crystal & symmetry & case & theory & result & experimental value \\
\hline
tetragonal zirconia & - & uniaxial [100] strain of +1.6%, laterally clamped & GGA-PBEsol & ε(0) 82.1 & unstrained ZrO2 (tetragonal, P42/nmc): static permittivity = 26 (ceramic, 298 K, at 100 kHz) \\
CuAuLi$_4$Sb$_2$ & R3m, No. 160 & (0001) biaxial strain, ε = +3% & optB88-vdW & strain energy 11.68 meV atom⁻¹; direction-averaged in-plane stress σ$_{ip}$ (positive for tension) 3.399 GPa & - \\
orthorhombic lithium magnesium nitride & - & (100) biaxial strain, ε = -4.5% & GGA-PBEsol & average volume per atom 9.7 Å^3/atom & - \\
Sc3GaO6 & R3 & +1.2% uniaxial strain along [1-100] & MACE-MPA-0 (machine-learned potential) & strain energy 1.032 meV atom⁻¹; uniaxial stress (tension positive) 2.394 GPa & - \\